DFT results

[HSE06 on r2SCAN+rVV10 geometries] O-site vacancy at the (100)-plane 180° domain wall in Pca2₁ orthorhombic ZrO2, with the tetragonal pattern kept and the polar layers in register, charge 0, defect at (0.25, 0.75, 0.25) of the non-polar parent's cell, 3-fold O site, one defect per 51 Å² of wall (remark: not checked against measurements; the wall slides freely from some places; the fixed cell favours places midway through a step): defect binding energy at the domain wall, where positive values favor binding = 0.128 eV
[LDA on r2SCAN+rVV10 geometries] O-site vacancy at the (110)-plane 180° domain wall in Pca2₁ orthorhombic Hf0.5Zr0.5O2, with the tetragonal pattern reversed and the polar layers in register, cations ordered in planes that alternate along c, charge +2, defect at (0.25, 0.75, 0.25) of the non-polar parent's cell, 3-fold O site, one defect per 74 Å² of wall (remark: not checked against measurements; uncorrected for its images' field, which can attract the wall): defect binding energy at the domain wall, where positive values favor binding = 0.746 eV, absolute energy difference between the two domains = 0.000 eV
[LDA on r2SCAN+rVV10 geometries] Sr in place of Hf at the 180° domain wall on (100) in polar orthorhombic (Pca21) Hf0.5Zr0.5O2, with the tetragonal pattern reversed and the polar layers in register, cations ordered in planes that alternate along c, charge -2, defect at (0, 0, 0) of the non-polar parent's cell, one defect per 51 Å² of wall (remark: not checked against measurements; uncorrected for its images' field, which can attract the wall): defect binding energy at the domain wall, where positive values favor binding = 0.277 eV, absolute energy difference between the two domains = 0.003 eV
[HSE06 on r2SCAN+rVV10 geometries] O-site vacancy at the (100)-plane 180° domain wall in Pca2₁ orthorhombic HfO2, with the tetragonal pattern reversed and the polar layers in register, charge 0, defect at (0.25, 0.25, 0.25) of the non-polar parent's cell, 4-fold O site, one defect per 51 Å² of wall (remark: not checked against measurements): defect binding energy at the domain wall, where positive values favor binding = 0.099 eV, absolute energy difference between the two domains = 0.001 eV
[PBEsol on r2SCAN+rVV10 geometries] Y(Hf) substitutional point defect at the 180° domain wall with (010) wall plane in FE orthorhombic Pca2_1 Hf0.5Zr0.5O2, with the tetragonal pattern kept and the polar layers in register, cations ordered in planes that alternate along c, at +1% biaxial strain across the polar axis, charge -1, defect at (0, 0, 0) of the non-polar parent's cell, one defect per 53 Å² of wall (remark: not checked against measurements; uncorrected for its images' field, which can attract the wall): defect binding energy at the domain wall, where positive values favor binding = 0.008 eV, absolute energy difference between the two domains = 0.000 eV
[HSE06 on r2SCAN+rVV10 geometries] B replacing Al at the 180° (21-30) DW in wurtzite-phase AlN, an IDB* with a kink every 2½ cells, whose step moves those kinks, at +2% biaxial strain across the polar axis, charge 0, one defect per 82 Å² of wall (remark: not checked against measurements): defect binding energy at the domain wall, where positive values favor binding = 0.149 eV, absolute energy difference between the two domains = 0.000 eV
[HSE06 on r2SCAN+rVV10 geometries] a proton bound to O at the 180° domain wall on (11-20) in R3c LiNbO3, the Y wall, charge +1, defect at (0.875, 0.25, 0.625) of the non-polar parent's rhombohedral cell, one defect per 82 Å² of wall (remark: not checked against measurements; uncorrected for its images' field, which can attract the wall): defect binding energy at the domain wall, where positive values favor binding = 0.027 eV, absolute energy difference between the two domains = 0.001 eV
[r2SCAN+rVV10] Mg in place of Ga at the 180° domain wall on (10-10) in wurtzite GaN, the zigzag inversion boundary IDB*, charge -1, one defect per 99 Å² of wall (remark: not checked against measurements; uncorrected for its images' field, which can attract the wall): defect binding energy at the domain wall, where positive values favor binding = 0.101 eV, absolute energy difference between the two domains = 0.000 eV